formula  symmetry  theory  result
triclinic C<sub>30</sub>H<sub>32</sub>N<sub>2</sub>O<sub>8</sub>  P-1, no. 2  r²SCAN+rVV10  mean Bader charge on carbon atoms 0.32 e; mean Bader charge on hydrogen atoms 0.08 e; mean Bader charge on oxygen atoms -1.18 e; mean Bader charge on nitrogen atoms -1.37 e
trigonal CsAgTcF<sub>6</sub> (cesium silver technetium fluoride)  P-31c, no. 163  r²SCAN  mean Bader charge on cesium atoms 0.96 e; mean Bader charge on silver atoms 0.81 e; mean Bader charge on technetium atoms 2.41 e; mean Bader charge on fluorine atoms -0.70 e
monoclinic Ba<sub>2</sub>AgZn<sub>6</sub>Ga intermetallic  C2/m, no. 12  r²SCAN  mean Bader charge on barium atoms 1.22 e; mean Bader charge on silver atoms -0.56 e; mean Bader charge on zinc atoms -0.24 e; mean Bader charge on gallium atoms -0.45 e
K2InPuCl6  P21/c  r²SCAN+U  mean Bader charge on potassium atoms 0.88 e; mean Bader charge on indium atoms 0.81 e; mean Bader charge on plutonium atoms 2.05 e; mean Bader charge on chlorine atoms -0.77 e
orthorhombic MgSr<sub>4</sub>Si<sub>2</sub>N<sub>6</sub>  Fddd, no. 70  r²SCAN  mean Bader charge on strontium atoms 1.49 e; mean Bader charge on magnesium atoms 1.67 e; mean Bader charge on silicon atoms 3.09 e; mean Bader charge on nitrogen atoms -2.30 e
cubic ruthenium tetroxide  P-43n, no. 218  r²SCAN+rVV10  mean Bader charge on ruthenium atoms 2.45 e; mean Bader charge on oxygen atoms -0.61 e
orthorhombic Na<sub>3</sub>OsBr<sub>8</sub> (sodium osmium bromide)  C222, no. 21  r²SCAN+rVV10  mean Bader charge on sodium atoms 0.87 e; mean Bader charge on osmium atoms 1.25 e; mean Bader charge on bromine atoms -0.48 e
monoclinic K<sub>2</sub>Li<sub>3</sub>FeO<sub>4</sub> (potassium lithium iron oxide)  P2<sub>1</sub>/c, no. 14  r²SCAN+U  mean Bader charge on potassium atoms 0.80 e; mean Bader charge on lithium atoms 0.88 e; mean Bader charge on iron atoms 1.67 e; mean Bader charge on oxygen atoms -1.48 e
CuHg2GaTe4  I-4  r²SCAN+rVV10  mean Bader charge on copper atoms 0.22 e; mean Bader charge on mercury atoms 0.16 e; mean Bader charge on gallium atoms 0.69 e; mean Bader charge on tellurium atoms -0.31 e
tetragonal MnCu<sub>3</sub> intermetallic  I4/mmm, no. 139  r²SCAN  mean Bader charge on manganese atoms 0.68 e; mean Bader charge on copper atoms -0.23 e
monoclinic Bi<sub>2</sub>ZnSnO<sub>6</sub> (bismuth zinc tin oxide)  P2<sub>1</sub>/c, no. 14  r²SCAN  mean Bader charge on bismuth atoms 1.95 e; mean Bader charge on zinc atoms 1.38 e; mean Bader charge on tin atoms 2.51 e; mean Bader charge on oxygen atoms -1.30 e
monoclinic Cs<sub>2</sub>BaV<sub>3</sub>F<sub>12</sub> (cesium barium vanadium fluoride)  C2/m, no. 12  r²SCAN+U  mean Bader charge on cesium atoms 0.94 e; mean Bader charge on barium atoms 1.74 e; mean Bader charge on vanadium atoms 1.97 e; mean Bader charge on fluorine atoms -0.79 e
orthorhombic Mg<sub>3</sub>ZnIn<sub>3</sub> intermetallic  Cmmm, no. 65  r²SCAN  mean Bader charge on magnesium atoms 1.48 e; mean Bader charge on zinc atoms -1.41 e; mean Bader charge on indium atoms -1.01 e
monoclinic Pd<sub>3</sub>Si (palladium silicide)  C2/m, no. 12  r²SCAN  mean Bader charge on palladium atoms -0.36 e; mean Bader charge on silicon atoms 1.08 e
orthorhombic Hf<sub>2</sub>VFeAl<sub>2</sub> intermetallic  Amm2, no. 38  r²SCAN  mean Bader charge on hafnium atoms 1.07 e; mean Bader charge on vanadium atoms -0.11 e; mean Bader charge on iron atoms -1.59 e; mean Bader charge on aluminum atoms -0.21 e
trigonal TaNb<sub>3</sub>Ga<sub>2</sub>C<sub>2</sub> (tantalum niobium gallium carbide)  P3m1, no. 156  r²SCAN  mean Bader charge on tantalum atoms 1.36 e; mean Bader charge on niobium atoms 1.27 e; mean Bader charge on gallium atoms -0.68 e; mean Bader charge on carbon atoms -1.90 e